At the vdW-DF2 level, a sheet of ordered MoSe$_{1.5}$Te$_{0.5}$ (remark: doubtful) shows an ionization energy of 5.77 eV. According to LDA, the (100) AlBAs$_2$ surface [No. 115] (9.1 Å film) has an ionization energy of 4.76 eV. According to HSE, the (010) V$_2$CaO$_6$ surface [No. 15] (9.8 Å film) has an ionization energy of 8.93 eV. According to rev-vdW-DF2, the (001) TaAgSrS$_4$ surface [No. 11] (7.7 Å film) has an ionization energy of 5.75 eV. At the rMS-RPBEl level, a neutral Mo-on-Se antisite defect (site 3 of 4) in a sheet of ordered W$_{0.25}$Mo$_{0.75}$SeTe (72-atom cell) (remark: doubtful) shows an ionization energy of 4.70 eV. According to GGA-PBEsol, the (001) surface of IrPTe [Pbca] (12.2 Å film) has an ionization energy of 4.98 eV. At the HSE level, the (001) surface of NaO4I [C2/c] (8.8 Å film) shows an ionization energy of 9.62 eV. At the HSE level, the (11$\bar{2}$0) AgCaF$_3$ surface [No. 161] (8.9 Å film) shows an ionization energy of 7.11 eV. At the HLE17 level, the (10$\bar{1}$0) IrNaRb$_2$Br$_6$ surface [No. 164] (19.1 Å film) shows an ionization energy of 6.50 eV. According to r²SCAN, the (110) CdPo surface [No. 216] (14.2 Å film) has an ionization energy of 5.06 eV. According to r²SCAN+rVV10, the (11$\bar{2}$0) CrMgRbF$_6$ surface [No. 149] (7.8 Å film) has an ionization energy of 6.57 eV. According to r²SCAN, the (11-20) surface of Cs5CuBi2 [R-3m] (6.4 Å film) has an ionization energy of 1.52 eV. At the HSE level, a S-for-Te substitution (next to 3 Sb) in a sheet of ScSbSe$_2$Te (1 in 6) (remark: doubtful) shows an ionization energy of 5.22 eV. At the HISS level, the (010) ordered Ga$_{0.2}$Al$_{0.8}$P$_{0.2}$As$_{0.8}$ surface [No. 8] (8.0 Å film) shows an ionization energy of 6.15 eV. According to sX-LDA, the (11$\bar{2}$0) ordered In$_{0.2}$Al$_{0.8}$P$_{0.6}$Sb$_{0.4}$ surface [No. 160] (4.1 Å film) has an ionization energy of 5.97 eV. At the r²SCAN level, the (110) surface of CsCl-type CsH [Pm-3m] (13.1 Å film) shows an ionization energy of 3.01 eV. At the WC level, the (110) surface of HfWO4 [I41md] (9.6 Å film) shows an ionization energy of 4.17 eV. According to r²SCAN, the (100) AlNaI$_4$ surface [No. 82] (7.1 Å film) has an ionization energy of 6.84 eV. At the r²SCAN+rVV10 level, the (110) VN surface [No. 109] (5.6 Å film) shows an ionization energy of 3.20 eV. According to r²SCAN, the (010) PdRb$_2$O$_2$ surface [No. 36] (5.6 Å film) has an ionization energy of 1.15 eV. According to r²SCAN+D3(BJ), the (100) Al$_2$CuAgSe$_4$ surface [No. 121] (14.0 Å film) has an ionization energy of 5.69 eV. According to BEEF-vdW, the (11-20) surface of MgLa2HfO6 [R-3] (5.7 Å film) has an ionization energy of 5.80 eV. According to PBEsol+D3, a sheet of BiInTe3 [P21/m] (2 layers) has an ionization energy of 4.86 eV. According to r²SCAN, the neutral point defect Se(S) (site 2 of 2) in a sheet of Sb2SSeTe (20-atom cell) has an ionization energy of 5.15 eV. According to HSE06+D3, a sheet of InSbSe$_3$ [No. 156] (1 layer) (remark: doubtful) has an ionization energy of 5.57 eV. According to GGA-PBEsol, the (110) surface of YTaO4 [I41md] (4.9 Å film) has an ionization energy of 7.64 eV. At the GGA-PBEsol level, the (100) AgCaAsO$_4$ surface [No. 82] (5.6 Å film) shows an ionization energy of 6.43 eV. According to HSE, the (001) CrAsTe surface [No. 198] (12.5 Å film) has an ionization energy of 5.27 eV. At the optB88-vdW level, the (11$\bar{2}$0) ordered In$_{0.25}$Al$_{0.75}$As$_{0.5}$Sb$_{0.5}$ surface [No. 156] (4.2 Å film) shows an ionization energy of 5.58 eV. At the HSE06+D3 level, a sheet of Bi5SbSe2Te7 [Cm] (1 layer) shows an ionization energy of 5.57 eV. According to PBEsol+D3(BJ), a sheet of Li$_2$SeI$_6$ [No. 148] (2 layers) has an ionization energy of 6.16 eV. According to HISS, a sheet of RhSbS$_3$ [No. 11] (2 layers) has an ionization energy of 5.72 eV.